First-principles data

Calculations on orthorhombic Ga2AlAs3 (Imm2) with r²SCAN yield a net magnetic moment of 0.0 μB per atom.
With r2SCAN+U, we obtain for rhombohedral Ba3VO4(PO4) (R3m) a shear modulus of 36 GPa and a Young's modulus of 93 GPa.
Calculations on orthorhombic molybdenum pentoxide (Mo2O5) (Pnna) with r2SCAN+U yield a formation energy of -1.9 eV per atom.
Calculations on tetragonal Th5Co9Si11 (I-4) (double counting: fixed, bands: r2scan, kelvin: 600) with r2SCAN+DMFT at 600 K with a fixed double counting, paramagnetic yield a paramagnet's gap by DMFT of 0.0 eV, a paramagnet's largest lasting local moment along one axis by DMFT of 0.38 μB and a largest instantaneous local moment along one axis by DMFT of 1.37 μB.
Calculations on chalcopyrite BeSiN2 (I-42d) (temperature: 300) with r²SCAN yield a lattice thermal conductivity along c at 300 K by the Boltzmann equation in r2SCAN of 204.76 W/(m K).
With r2SCAN+rVV10, we obtain for cubic V3FeCo4 (Im-3m) a volume of 12 Å³ per atom.
Calculations on K8Ru4Nb3SbO24 (Pm-3m) with r²SCAN yield a net magnetic moment of 0.0 μB per atom.
With r²SCAN, we obtain for monoclinic Ta4Mn5CoAl2(010) surface (C2/m) a surface energy of 2.6 J/m².